crystal  space group  case  theory  result
MgPd2In  Fm-3m  -  r²SCAN, from the optical spectrum  Drude plasma frequency 8.02 eV
NaHg  Cmmm  wavelength: 800, thickness: 10  PBEsol, from the optical spectrum  Drude plasma frequency 6.46 eV
hexagonal KSbSn  P6$_3$mc, #186  -  r²SCAN+rVV10  density 4.26 g/cm³; energy relative to the most stable decomposition products 28 meV/atom; cohesive energy 2.80 eV atom⁻¹
hexagonal HS$_2$Ta  P6$_3$/mmc, #194  temperature: 300, bands: hse06, carriers: holes, doping: 19  strained cells' levels (r²SCAN, without spin-orbit coupling)  deformation potential E$_{def}$ of the valence band 1.4 eV
trigonal CuO$_4$RhZn$_2$  P$\bar{3}$m1, #164  temperature: 300  Boltzmann equation in PET-MAD, on a structure that the potential relaxed and DFT didn't  mean lattice thermal conductivity κ$_L$ at room temperature (BTE, machine learning potential) 27.24 W/m·K; κ$_L$ along the highest-κ$_L$ direction (BTE, MLIP, 300 K) 33.17 W/m·K; Boltzmann-transport lattice thermal conductivity κ$_l$ along the poorest-conducting direction at room temperature from a machine-learned force field 15.39 W/m·K; lattice thermal conductivity anisotropy ratio κ$_{max}$/κ$_{min}$ at room temperature (BTE, machine-learned potential) 2.15; mean phonon thermal conductivity κ$_{ph}$ at room temperature for isotopically pure material (Boltzmann transport, machine-learned force field) 28.41 W/m·K; MLIP-BTE average phonon linewidth normalized by frequency at room temperature 0.9 %
cubic Br$_6$GaIn$_2$Sc  Fm$\bar{3}$m, #225  -  DFT (r2SCAN)  enthalpy of formation -1.12 eV atom⁻¹
rhombohedral Br$_3$Cl$_3$Sb$_2$  R3, #146  -  PBE+D3  net magnetic moment μ 0.00 Bohr magnetons per atom
orthorhombic AlBeRe$_3$Si$_4$  Imm2, #44  -  hybrid DFT (HSE06)  enthalpy of formation -0.53 eV atom⁻¹